Task: estimate the r²SCAN+rVV10+SOC result for the (110) surface of MgPb4Se5 (C2/m) (12.0 Å film) (remark: doubtful: it includes the strain energy of another functional's geometry).
Answer: E<sub>surf</sub> 0.51 J/m2

Task: estimate the DFT-LDA result for the (110) surface plane of tetragonal Sc<sub>2</sub>NiAg (P4/mmm) (slab thickness = 6.7 Å) (remark: doubtful: it includes the strain energy of another functional's geometry).
Answer: E<sub>surf</sub> 1.41 J/m2

Task: estimate the r2SCAN meta-GGA result for the (110) surface of CaY2Cu (P4/mmm) (9.9 Å film).
Answer: E<sub>surf</sub> 0.81 J/m2

Q: What does r2SCAN meta-GGA give for the (11-20) surface plane of rhombohedral Ba<sub>2</sub>PtCu (R3m) (slab thickness = 4.4 Å)?
A: The E<sub>surf</sub> is 0.55 J/m2.

Task: estimate the GGA-PBEsol result for the (100) surface plane of tetragonal Rh<sub>3</sub>CuGa<sub>4</sub> (I4/mmm) (slab thickness = 6.0 Å).
Answer: E<sub>surf</sub> 1.50 J/m2

Task: estimate the r2SCAN meta-GGA result for the (001) surface of Hf8Al (I4/mmm) (4.3 Å film).
Answer: E<sub>surf</sub> 1.68 J/m2

Task: estimate the HSE12s result for the (110) surface plane of cubic CaTiF<sub>6</sub> (Fm-3m) (slab thickness = 11.6 Å) (remark: doubtful: it includes the strain energy of another functional's geometry).
Answer: E<sub>surf</sub> 0.56 J/m2

Q: What does GGA-PBEsol give for the (010) surface of BiMnSe3 (P21/m) (5.5 Å film)?
A: The E<sub>surf</sub> is 0.39 J/m2.